[HSE06 hybrid DFT] Ga vacancy with added H near the interface of amorphous SiO2 on amorphous InGaZnO4 (model 2), 2.4 Å from interface 1 on the amorphous InGaZnO4 side (remark: one site in one model; the defect moves or rebonds away from this site): net spin moment (charge state +1) = 1 μB, length of the H atom's shortest bond, to O (charge state +1) = 0.991 Å, intrinsic atomic orbital (IAO) charge of the H atom (charge state +1) = 0.38 e, largest Hirshfeld spin of one atom, on O (charge state +1) = 0.49 μB
[HSE06 hybrid DFT] an O vacancy near the interface of amorphous HfO2 on amorphous In3GaZn2O8, 0.7 Å into the amorphous In3GaZn2O8 from interface 2, at a site bonded to 1 Hf + 3 In (remark: one site in one model): net spin moment (charge state +1) = 1 μB, shortest distance across the vacancy, In-In (charge state +1) = 3.43 Å, largest Hirshfeld spin of one atom, on In (charge state +1) = 0.42 μB
[HSE06 hybrid DFT] O_i near the a-Al2O3/a-InGaZnO4 interface, 3.9 Å into the amorphous InGaZnO4 from interface 1, bonded to 1 Ga + 2 O at charge +2, bonded to 1 Ga + 2 In at charge -2 (remark: one site in one model): net spin moment (charge state 0) = 0.00 μB, length of the O atom's shortest bond, to O (charge state 0) = 1.456 Å, intrinsic atomic orbital (IAO) charge of the O atom (charge state 0) = -0.44 e
[HSE06 hybrid DFT] isolated W adatom on an unsupported hBN monolayer (remark: such sites, shapes and spins missed their lab check): net spin moment (charge +1) = 5 μB, distance from the W atom to its nearest neighbour, N (charge +1) = 2.15 Å, Bader charge of the W atom (charge +1) = 0.75 e, net spin moment (charge 0) = 6 μB, distance from the W atom to its nearest neighbour, B (charge 0) = 3.36 Å, Bader charge of the W atom (charge 0) = 0.04 e
[HSE06 hybrid DFT] Ti_W–V_S complex in free-standing monolayer 2H-WS2 (remark: the spin is unsure; such sites, shapes and spins missed their lab check): net spin moment (charge +1) = 3 μB, net spin moment (charge 0) = 0.0 μB
[HSE06 hybrid DFT] Na_Mo in free-standing monolayer 2H-MoS2 (remark: such sites, shapes and spins missed their lab check): net spin moment (charge +1) = 0.0 μB, distance from the Na atom to its nearest neighbour, S (charge +1) = 2.61 Å, Bader charge of the Na atom (charge +1) = 0.81 e, net spin moment (charge 0) = 1 μB, distance from the Na atom to its nearest neighbour, S (charge 0) = 2.59 Å, Bader charge of the Na atom (charge 0) = 0.81 e
[HSE06 hybrid DFT] Ni_Te in free-standing monolayer 2H-MoTe2 (remark: may be a broken-symmetry spin state; such sites, shapes and spins missed their lab check): net spin moment (charge 0) = 0.0 μB
[HSE06 hybrid DFT] H_i in the interfacial region of SiO2 on Si(110), 2.2 Å into the Si from interface 1, bonded to 2 Si at charge +1, bonded to 1 Si at charge -1 (remark: one site in one model): net spin moment (charge state 0) = 1 μB, length of the H atom's shortest bond, to Si (charge state 0) = 1.542 Å, intrinsic atomic orbital (IAO) charge of the H atom (charge state 0) = -0.14 e, largest Hirshfeld spin of one atom, on Si (charge state 0) = 0.33 μB
[HSE06 hybrid DFT] interstitially incorporated C close to where the SiO2 film meets the 4H-SiC(1-100) substrate, 0.2 Å into the 4H-SiC from interface 1, bonded to 1 C + 1 O at charge +2, bonded to 1 C + 1 O + 1 Si at charge -4 (remark: one site in one model; its depth differs with its charge): net spin moment (charge state +2) = 0.00 μB, length of the C atom's shortest bond, to O (charge state +2) = 1.131 Å, intrinsic atomic orbital (IAO) charge of the C atom (charge state +2) = 0.55 e
[HSE06 hybrid DFT] Mo_Se in free-standing monolayer 2H-WSe2 (remark: such sites, shapes and spins missed their lab check): net spin moment (charge -1) = 3 μB, distance from the Mo atom to its nearest neighbour, W (charge -1) = 2.72 Å, Bader charge of the Mo atom (charge -1) = 0.40 e
[HSE06 hybrid DFT] O vacancy near the interface of a HfO2 and SiO2 bilayer on Si(110), HfO2 outermost, site bound to 3 Hf in a-HfO2, 4.8 Å away from interface 2, the first between SiO2 and HfO2 (remark: one site in one model): net spin moment (charge state 0) = 0.00 μB, shortest distance across the vacancy, Hf-Hf (charge state 0) = 3.22 Å
[HSE06 hybrid DFT] substitutional N on an O site with added H near the amorphous HfO2/amorphous InGaZn4O7 interface, 6.7 Å from interface 1 on the amorphous InGaZn4O7 side (remark: one site in one model; the passivant doesn't stay bonded at the defect): net spin moment (charge state +1) = 1 μB, largest Hirshfeld spin of one atom, on N (charge state +1) = 0.74 μB
[HSE06 hybrid DFT] Cl adsorbed on free-standing single-layer 2H-MoSe2 (remark: such sites, shapes and spins missed their lab check): net spin moment (charge +1) = 0.0 μB, distance from the Cl atom to its nearest neighbour, Se (charge +1) = 2.17 Å, height of the Cl atom above the sheet's outer atomic plane (charge +1) = 1.98 Å, Bader charge of the Cl atom (charge +1) = -0.28 e, net spin moment (charge 0) = 1 μB, distance from the Cl atom to its nearest neighbour, Se (charge 0) = 2.54 Å
[HSE06 hybrid DFT] an O vacancy near the interface of SiO2 on GaN(1-100), 2.2 Å into the amorphous SiO2 from interface 2, at a site bonded to 2 Si (remark: one site in one model): net spin moment (charge state +1) = 1 μB, shortest distance across the vacancy, Si-Si (charge state +1) = 2.76 Å, largest Hirshfeld spin of one atom, on Si (charge state +1) = 0.36 μB
[HSE06 hybrid DFT] near-interface H_i at the GaN(0001)/pseudomorphic Al0.25Ga0.75N interface, 2.5 Å into GaN from interface 2, N face (000-1) of GaN against Al0.25Ga0.75N, bonded to 1 N at charge +1 and to 3 Ga at charge -1 (remark: one site in one model): net spin moment (charge state +1) = 0.00 μB, length of the H atom's shortest bond, to N (charge state +1) = 1.005 Å, intrinsic atomic orbital (IAO) charge of the H atom (charge state +1) = 0.24 e
[HSE06 hybrid DFT] near-interface P_Si defect on a Si DB site (three N neighbors) in the SiO2/Si3N4 stack, 6.8 Å from interface 1 on the amorphous Si3N4 side (remark: one site in one model): net spin moment (charge state 0) = 0.00 μB, length of the P atom's shortest bond, to N (charge state 0) = 1.732 Å, intrinsic atomic orbital (IAO) charge of the P atom (charge state 0) = 0.97 e